With HSE06, we obtain for monoclinic LaFeN3 [P21/m, No. 11] a computed energy gap of 0.4 eV. Calculations on MgVPt14 [P4/mmm] with r2SCAN yield a computed energy gap of 0.0 eV. Calculations on Sr2LaPaN4 [P2/m] with HSE06 yield a computed energy gap of 1.7 eV. Calculations on Rb2Mg(H2P2O7)2·2H2O [P-1] with HSE06 yield a computed energy gap of 7.3 eV. With r2SCAN, we obtain for GdCu2Sn2 [P4/nmm] a computed energy gap of 0.0 eV. With HSE06, we obtain for monoclinic hafnium tritelluride (HfTe3) [P21/m, No. 11] a computed energy gap of 0.0 eV. With HSE06, we obtain for Ba2SrRhO6 [C2/m] a computed energy gap of 1.4 eV. With HSE06, we obtain for tetragonal Mn4Ge7 [P-4c2, No. 116] a computed energy gap of 0.0 eV. Calculations on orthorhombic WFe4Ge [Imma, No. 74] with r2SCAN yield a computed energy gap of 0.0 eV. Calculations on cubic plutonium monotelluride (PuTe) [Fm-3m, No. 225] with HSE06 yield a computed energy gap of 0.0 eV. Calculations on tetragonal Au4In3Sn [I4/mmm, No. 139] with r2SCAN yield a computed energy gap of 0.0 eV. Calculations on monoclinic Sr2FeO4 [P21/c, No. 14] with HSE06 yield a computed energy gap of 2.4 eV. Calculations on (NH4)3Zr2(SO4)F9·2H2O [C2/m] with HSE06 yield a computed energy gap of 6.3 eV. Calculations on cubic Y5AgSe8 [F-43m, No. 216] with HSE06 yield a computed energy gap of 2.5 eV. Calculations on MnVF5·2H2O [Imma] with HSE06 yield a computed energy gap of 3.5 eV. With HSE06, we obtain for monoclinic NaSr2LaS4 [P2/m, No. 10] a computed energy gap of 2.6 eV.